When In-site Ir (Ir_In) in delafossite AgInO₂ (R3̄m, #166) (1-in-7 replacement) is calculated with HISS, the calculated gap between the highest occupied and lowest unoccupied levels is 1.944 eV. When a neutral Se vacancy defect (Vac_Se) (site 4 of 4) in Hf₄ZrS₆Se₄ (P3m1, #156) (supercell size: 45 atoms) is calculated with r2SCAN+D3(BJ), the calculated largest gap near EF is 0.704 eV and the calculated gap between the highest occupied and lowest unoccupied levels is 0.000 eV. When Zr₃InB (Pm3̄m, #221) is calculated with LDA+SOC, the D(E) averaged from about 0.4 eV below to about 0.4 eV above EF is 0.607 states/eV per atom. We ran HSE06 hybrid DFT on the (11-20) surface of CsTlZn2Sb2 (P-3m1) (11.3 Å film) and found that its ionisation energy is 3.83 eV. We ran HSE06 hybrid DFT on P-site Si (Si_P) in In₇P₃As₄ (R3, #146) (1-in-6 replacement) and found that its calculated largest gap near EF is 0.617 eV and its calculated gap between the highest occupied and lowest unoccupied levels is 0.000 eV. When In5AsSb4 (Cm) is calculated with DFT (PBEsol), the θD from the mean sound velocity is 200.7 K. When a neutral Cu vacancy in KH3Cu2S2O10 (C2/m) (36-atom cell) is calculated with DFT (PBEsol), the net μ_spin per cell is 1 μ_B and the largest atomic spin magnetic moment is 0.490 μ_B. We ran mTASK on a 2D slab of Te₂As₂Se (R3̄m, #166) (N = 2 layers) and found that its conduction band minimum below the vacuum level is 3.50 eV. We ran r2SCAN meta-GGA on Mg₂Y₃ (P4/mmm, #123) and found that its D(E) averaged from about 0.2 eV below to about 0.2 eV above EF is 1.222 states/eV per atom. When a neutral O self-interstitial (Oᵢ) in MgSn₂O₃ (Pmmn, #59) (supercell size: 24 atoms) is calculated with TASK, the calculated largest gap near EF is 2.491 eV and the calculated gap between the highest occupied and lowest unoccupied levels is 2.491 eV. We ran HSE06 hybrid DFT on the (100) surface of Co₂NiAl (I4̄m2, #119) (5.4 Å thin film) and found that its calculated electronic band gap is 0.00 eV. When RbSbS₂ (P1̄, #2) is calculated with r2SCAN meta-GGA (remark: doubtful), the CBM effective mass is 0.77 m0.